Calculated properties

Fe at the Σ5 symmetric tilt grain boundary with [001] tilt axis and (210) GB plane in bcc Mo, 0.89 nm² per solute atom; r2SCAN (remark: not checked against measurements); E_seg^FS (substitutional site in bulk Mo → most stable site on either fracture surface, negative = bound) -1.05 eV
Sb at the Mo(110)/β-Si₃N₄(0001) coincidence interface, area per solute 1.05 nm², supercell with 15:2 surface cells, rotation angle 19.5°, in-plane strains in Si₃N₄ of 3.6% and 1.5%; r2SCAN (remark: not checked against measurements; an idealized interface, with no sites tried inside the Si3N4; the fracture surfaces are metastable; the parted face has a broken bond, near which the guest sits; includes a transfer of charge that parted faces wouldn't have); free-surface segregation energy, solute on the Si₃N₄ fracture surface, referenced to a substitutional site in bulk molybdenum (negative if bound) -2.77 eV
Ag at the coincidence boundary between Mo (110) and hexagonal wurtzite AlN (0001̄) terminated by N, area per solute 0.84 nm², supercell with 6:5 surface cells, rotation angle 19.5°, in-plane strains in AlN of 1.4% and -0.6%; r2SCAN (remark: not checked against measurements; an idealized interface, with no sites tried inside the AlN; includes a transfer of charge that parted faces wouldn't have); free-surface segregation energy, solute on the AlN fracture surface, referenced to a substitutional site in bulk molybdenum (negative if bound) -1.95 eV
Pb-segregated Mo(001)/TiN(001) coincidence interface, area per solute 0.79 nm², supercell with 8:9 surface cells, rotation angle 45°, in-plane strains in TiN of -0.7% and -0.7%; r2SCAN (remark: not checked against measurements; an idealized interface, with no sites tried inside the TiN); free-surface segregation energy, solute on the TiN fracture surface, referenced to a substitutional site in bulk molybdenum (negative if bound) -1.58 eV